Calculated properties

DFT-PBEsol predicts that K2As2SnS6 [P-3, No. 147] (ε_[11-20] = -1.5%, uniaxial) has a strain energy of 0.987 meV per atom and a uniaxial stress (+ tensile, − compressive) of -0.780 GPa. PET-OMat-S (machine-learned potential) gives PbCdSeTe [R3m, No. 160] ((10-10) in-plane biaxial strain of -2.4%) a strain energy of 7.435 meV per atom and an avg. in-plane stress (+ = tension) of -1.546 GPa. SevenNet-0+D3(BJ) (machine-learned potential) predicts that Sn2HfGeSi2N8 [Cm, No. 8] (ε_[001] = +0.8%, uniaxial) has a strain energy of 0.605 meV per atom and a uniaxial stress (+ tensile, − compressive) of 2.187 GPa. MACE-MPA-0 (machine-learned potential) predicts that the cobalt nickel silicide CoNi3Si4 [R3, No. 146] ((0001) in-plane biaxial strain of -1%) has a strain energy of 2.221 meV per atom and an avg. in-plane stress (+ = tension) of -3.278 GPa. EAM (force field) gives the Pt-Ni-Cu compound Pt2NiCu9 [P4/mmm, No. 123] ((110) in-plane biaxial strain of -1%) a strain energy of 2.046 meV per atom and an avg. in-plane stress (+ = tension) of -2.851 GPa. CHGNet 0.3.0 (machine-learned potential) gives tetragonal Ruddlesden-Popper Sr3Hf2O7 [I4/mmm] (-2.4% uniaxial strain along [110]) a strain energy of 3.731 meV per atom and a uniaxial stress (+ tensile, − compressive) of -3.498 GPa. PBE+D3(BJ) predicts that Zr2N2ClBr [Pmm2, No. 25] ((001) in-plane biaxial strain of -0.8%) has a strain energy of 1.753 meV per atom and an avg. in-plane stress (+ = tension) of -1.639 GPa. DFT-PBEsol predicts that LaScO3 [P63/mmc] (+1% uniaxial strain along [0001]) has a strain energy of 0.591 meV per atom and a uniaxial stress (+ tensile, − compressive) of 1.397 GPa. PET-OMAD-S (machine-learned potential) predicts that In3AsSb2 [Imm2, No. 44] ((001) in-plane biaxial strain of +1.5%) has a strain energy of 2.549 meV per atom and an avg. in-plane stress (+ = tension) of 0.821 GPa. DFT-PBEsol gives In6As3SbP2 [P31m] (-1% uniaxial strain along [0001]) a strain energy of 0.835 meV per atom and a uniaxial stress (+ tensile, − compressive) of -0.935 GPa. SevenNet-0 (machine-learned potential) predicts that SD-Li2PNO2 ((010) in-plane biaxial strain of +2%) has a strain energy of 4.270 meV per atom and an avg. in-plane stress (+ = tension) of 3.387 GPa. DFT-PBEsol predicts that the titanium niobium oxide TiNbO4 [Pmma, No. 51] (-2.25% strain along the [010] axis, no transverse cell relaxation) has a strain energy of 5.026 meV per atom and a uniaxial stress (+ tensile, − compressive) of -3.623 GPa. rigid-ion Morse (force field) predicts that BaSr2Ti3O9 [P4/mmm] (+1.6% biaxial strain in the (001) plane) has a strain energy of 4.519 meV per atom and an avg. in-plane stress (+ = tension) of 3.575 GPa. PBE+D3(BJ) gives the scandium tantalum chloride ScTaCl8 [P2, No. 3] (strained +6.75% in shear between [010] and [100]) a strain energy of 3.909 meV per atom and a shear component of the stress tensor of 0.710 GPa. rigid-ion Morse (force field) gives MgZn5O6 [P-4m2] (+1.5% uniaxial strain along [100], other dimensions held) a strain energy of 1.761 meV per atom and a uniaxial stress (+ tensile, − compressive) of 3.175 GPa. r²SCAN+D3(BJ) gives the hafnium zirconium chloride HfZrCl8 [P2, No. 3] ((001) in-plane biaxial strain of -0.75%) a strain energy of 0.646 meV per atom and an avg. in-plane stress (+ = tension) of -0.314 GPa.